Computed values

Formula  Space group  System  Theory  Frequency of the lowest Γ-point optical mode (negative values denote imaginary frequencies) [1/cm]
SSeW  R3m  under an applied pressure of 3 GPa  PBE+D3(BJ)  206.0
RhAl  P-6m2  -  DFT-r2SCAN  225.7
rock-salt CTa  Fm$\bar{3}$m  -2.4% (001) biaxial strain, out-of-plane dimension fixed  PET-OMAD-S (machine-learned potential)  552.1
BiCl$_{12}$Cs$_4$V  R$\bar{3}$m  -  MACE-MPA-0 (machine-learned potential)  17.18
CaO$_6$PbRu$_2$  I$\bar{4}$2m  -  MACE-MPA-0 (machine-learned potential)  -129.3
wurtzite InSb  P63mc  +3.6% biaxial strain in the (11-20) plane  PET-OMAD-S+D3(BJ) (machine-learned potential)  29.42
Rh  P63/mmc  -  AM05  105.0
WTe2  -  sheet  revPBE  117.5